Calculated properties

crystal & space group & system & theory & remark & energy of substitution [eV] \\
\hline
silver mercury aluminum sulfide AgHg$_2$AlS$_4$ & I$\bar{4}$2m, no. 121 & Hg-site In, site fraction 1/8 & HSE & doubtful: it includes the strain energy of another functional's geometry & 0.06 \\
Sc-Ag-Cu compound Sc$_4$AgCu & P4/mmm, no. 123 & Cu-site Pt, site fraction 1/4 & r²SCAN & doubtful & -2.49 \\
Nb-Cu compound Nb$_3$Cu$_2$ & I4/mmm, no. 139 & Nb-site W (next to 2 Cu and 12 Nb), site fraction 1/15 & MACE-MPA-0 (machine-learned potential) & - & -0.11 \\
D019 MoIr$_3$ & - & Mo-site Rh, site fraction 1/6 & GGA-PBEsol & - & 1.72 \\
CsVP$_2$S$_7$ & C2, no. 5 & P-site Sb, site fraction 1/6 & SevenNet-l3i5 (machine-learned potential) & - & 0.57 \\
GaAl$_5$As$_3$Sb$_3$ & P3m1, no. 156 & As-site Ge (next to 1 Al and 3 Ga), site fraction 1/12 & r²SCAN & - & 1.34 \\
InGa$_5$P$_5$As & Cm, no. 8 & P-site Sn (site 5 of 5), site fraction 1/15 & PET-OMAD-S (machine-learned potential) & - & 1.36 \\
ordered Ga$_{0.6}$Al$_{0.4}$As$_{0.6}$Sb$_{0.4}$ & C2, no. 5 & As-site Ge (next to 4 Al), site fraction 1/9 & PET-OMAD-S+D3(BJ) (machine-learned potential) & - & 1.26 \\
6R-tantalum disulphide & - & Ta-site Ca (site 2 of 2), site fraction 1/8 & r²SCAN & doubtful: it includes the strain energy of another functional's geometry & 1.10 \\
Ga3S4 & I41/amd & Zn substituting for Ga (4-fold site), 1 in 12 & r²SCAN & - & -1.15 \\
ordered In$_{0.625}$Ga$_{0.375}$Sb & P1, no. 1 & Ga-site Si (site 3 of 3), site fraction 1/6 & GGA-PBEsol & doubtful & 1.07 \\
Sr-Mg-Ga compound SrMg$_6$Ga$_2$ & P4/mmm, no. 123 & Mg-site In (site 1 of 3), site fraction 1/24 & GGA-PBEsol & - & -0.45 \\
BiB$_2$O$_4$F & P3$_2$, no. 145 & B-site Ge (next to 1 F and 3 O), site fraction 1/6 & SevenNet-l3i5+D3(BJ) (machine-learned potential) & - & 3.81 \\
Ag$_2$HgSnS$_2$Te$_2$ & Fmm2, no. 42 & Ag-site Cd, site fraction 1/8 & r²SCAN & - & -0.44 \\
Pd-Au-Cu compound Pd$_5$AuCu$_2$ & I4/mmm, no. 139 & Cu-site Ni, site fraction 1/8 & PET-OMat-S (machine-learned potential) & - & 0.37 \\
orthorhombic magnesium silicon nitride & Pna2$_1$, no. 33 & Si-site Mn, site fraction 1/8 & GGA-PBEsol & - & 3.99 \\
Ca2IrSn8 & P4/mmm & Y substituting for Ca, 1 in 8 & optB88-vdW & doubtful: it includes the strain energy of another functional's geometry & 0.16 \\
Mg-Pd-Ag compound Mg$_3$Pd$_2$Ag$_3$ & P$\bar{6}$2m, no. 189 & Mg-site Al, site fraction 1/9 & GGA-PBEsol & - & -0.38 \\
lead zirconium niobium oxide Pb$_2$ZrNbO$_6$ & R3m, no. 160 & Pb-site Ga (site 1 of 2), site fraction 1/8 & r²SCAN & - & -0.58 \\
Y2CdSe4 & I41/amd & Cl substituting for Se, 1 in 16 & DFT-LDA & doubtful: it includes the strain energy of another functional's geometry & -0.58 \\
Ca-Ni compound Ca$_4$Ni & R$\bar{3}$m, no. 166 & Ni-site Zn, site fraction 1/7 & DFT-LDA & doubtful: it includes the strain energy of another functional's geometry & -0.11 \\
orthorhombic lanthanum copper oxide & - & La-site Cd, site fraction 1/8 & r²SCAN & - & 6.56 \\
strontium tantalum oxide SrTa$_4$O$_{11}$ & P6$_3$22, no. 182 & Ta-site Nb (site 2 of 2), site fraction 1/8 & BLYP & doubtful: it includes the strain energy of another functional's geometry & 0.82 \\
lanthanum cobalt carbide LaCoC$_2$ & Cc, no. 9 & Co-site Ni, site fraction 1/8 & r2SCAN+rVV10 & - & -0.23 \\
In$_3$Ga$_3$SSe$_5$ & - & Ga-site Pb (next to 1 In, 2 S and 1 Se) in a sheet, site fraction 1/9 & DFT-LDA & doubtful: it includes the strain energy of another functional's geometry & 1.42 \\
Mg-In-Sn compound Mg$_9$InSn$_2$ & P4/mmm, no. 123 & In-site Pb, site fraction 1/4 & HSE & doubtful: it includes the strain energy of another functional's geometry & 0.01 \\
Ca-Au-Al compound CaAu$_2$Al & P6$_3$/mmc, no. 194 & Ca-site La, site fraction 1/8 & r²SCAN & - & -0.27 \\
Zn3Sn2O7 & Cmc21 & Mg substituting for Zn (site 2 of 2), 1 in 12 & GGA-PBEsol & - & -2.74 \\
Ga4AlSb5 & I-4m2 & Te substituting for Sb (site 1 of 3), 1 in 15 & r2SCAN+rVV10 & doubtful: it includes the strain energy of another functional's geometry & 0.58 \\
Ba-Mg-Pt-Zn compound BaMgPt$_2$Zn & I$\bar{4}$m2, no. 119 & Pt-site Ir, site fraction 1/10 & r²SCAN & - & 1.32 \\
Pb$_7$S$_2$Se$_3$Te$_2$ & P$\bar{1}$, no. 2 & Se-site Cl (site 1 of 2), site fraction 1/6 & BLYP & doubtful: it includes the strain energy of another functional's geometry & -0.32 \\
ordered Hf$_{0.8}$Zr$_{0.2}$S$_2$ & P$\bar{3}$m1, no. 164 & Hf-site Ta (site 2 of 2), site fraction 1/12 & mBEEF & doubtful: it includes the strain energy of another functional's geometry & 2.75 \\